Calculated properties

BEEF-vdW predicts that Zn6Au2CuTa3 (space group Cmmm) has a volume of 16.0 Å³/atom. HSE06 predicts that Zn substituting for Ag (site 2 of 2) in 4H-Ag (space group P63/mmc) (1 in 36) has a density of states within about 0.4 eV of the Fermi level of 0.213 states/eV per atom. MACE-MPA-0 (machine-learned potential) gives PdLa (space group P2_1/m) a shear modulus (Hill average) of 16.24 GPa, a Young's modulus (Hill average) of 44.73 GPa, a Poisson's ratio (Hill average) of 0.377, a longitudinal speed of sound in a polycrystal of 3.239 km/s, a transverse speed of sound in a polycrystal of 1.440 km/s and an elastic Debye temperature of 163.3 K. HSE06 predicts that the La2C2O (010) surface (space group C2/c) (6.4 Å film) has a work function of 1.86 eV. PET-MAD-S 1.6 (machine-learned potential) predicts that Cu4Au2Pt3 (space group C2/m) has a volume of 14.3 Å³/atom. HSE06 predicts that a neutral S-on-Se antisite in MgZn2S2Se (space group Cm) (36-atom cell, from the pure elements) (remark: doubtful: it includes the strain energy of another functional's geometry) has a formation energy of -0.25 eV. PET-OMat-S (machine-learned potential) predicts that the Bi2ScS4Cl (010) surface (space group C2/m) (7.8 Å film) has a surface energy of 0.36 J/m2. PBEsol predicts that a neutral Au vacancy (site 4 of 4) in Au8In3 (space group C2/m) (33-atom cell) has a density of states within about 0.4 eV of the Fermi level of 0.311 states/eV per atom. r2SCAN predicts that the Pt2Rh2Ti3 (001) surface (space group C2/m) (6.3 Å film) has a work function of 4.48 eV. PBEsol gives the U2SbAsSe2 (010) surface (space group P2_1/m) (8.0 Å film) a work function of 4.08 eV. r2SCAN+SOC gives the Al3MoTi2 (100) surface (space group Cmmm) (4.1 Å film) a work function of 4.33 eV. N12 gives a substitutional arsenic impurity at the nitrogen site (site 2 of 3) in In5ScN6 (space group P31m) (1 in 18) a substitution energy of 1.15 eV. revTPSS gives Hf2Y4As5P (space group Cm) (remark: doubtful: it includes the strain energy of another functional's geometry) a formation energy of -1.48 eV/atom. HSEsol+SOC predicts that NiVGe (space group P2_1/m) has a computed band gap of 0.00 eV. HSE06 gives the (11-20) surface of Mn2Fe5Co (space group P3m1) (4.9 Å film) a computed band gap of 0.00 eV. HISS gives a slab model of the (100) surface of Al2Cu4Ag (about 8 Å thick (on the ordered crystal's own axes), with Ir for the outermost Ag) a work function of 4.35 eV. r2SCAN predicts that Si8C7Ge (space group Amm2) has a computed gap between filled and empty levels of 0.176 eV. HSE06 predicts that a substitutional ruthenium impurity at the silicon site in Zr2Si (space group I4/mcm) (1 in 8) has a density of states within about 0.4 eV of the Fermi level of 0.551 states/eV per atom. PBEsol gives Sb substituting for Mn in MnCo2Al (space group Fm-3m) (1 in 8) a lattice constant a of 5.670 Å, a mean distance from the doped site to its 8 nearest neighbours of 2.490 Å and a change in volume per atom of 2.449 %. PBEsol gives a slab model of the (11-20) surface of AgNiPt2 (about 8 Å thick, with Zn for the outermost Ag) a work function of 4.88 eV. HSE06 predicts that ErCoSi2 (space group Cmcm) has a density of states within about 0.2 eV of the Fermi level of 0.341 states/eV per atom, a spin polarisation near the Fermi level of -2.99 % and a largest spin moment on one atom of 3.025 μB. PBEsol gives the (100) surface of β-WB (space group Cmcm) (9.5 Å film) a work function of 4.84 eV. HSE06 gives Pt5Ti5Ge3Si2 (space group Cm) a computed widest gap near the Fermi level of 1.656 eV and a computed gap between filled and empty levels of 1.656 eV. PBEsol predicts that the (10-10) surface of Ba6NiAu (space group P-31c) (13.3 Å film) has a density of states within about 0.2 eV of the Fermi level of 0.899 states/eV per atom. PBEsol predicts that the Sn2HfSiO8 (010) surface (space group Immm) (9.8 Å film) has a surface energy of 1.01 J/m2. r2SCAN gives the ScGeSe (100) surface (space group P4/nmm) (5.5 Å film) a mean distance to the nearest neighbour of 2.565 Å, a distance between the film's outermost nuclei of 4.070 Å and a shortest distance between two atoms of 2.546 Å. r2SCAN gives the Au8Pt (001) surface (space group I4/mmm) (4.1 Å film) a work function of 5.41 eV. HSE06 predicts that Sn2Te5 (space group C2/m) has a volume of 36.6 Å³/atom. r2SCAN gives a neutral vacant sulfur site (site 3 of 3) in CrY3BeS7 (space group P6_3) (24-atom cell, from the pure elements) (remark: not the ground state) a formation energy of 3.13 eV. PBEsol+SOC predicts that FeRuMg2O6 (space group R3) (remark: doubtful) has a largest spin moment on one atom of 3.533 μB and a largest orbital moment on one atom, in size of 0.033 μB. PBEsol predicts that the Li2CsSb (100) surface (space group Pmmn) (4.8 Å film) has an ionization potential of 2.79 eV. HSE12s+SOC gives the Ti2HfN2 (010) surface (space group Immm) (6.1 Å film) (remark: doubtful: it includes the strain energy of another functional's geometry) a surface energy of 2.02 J/m2.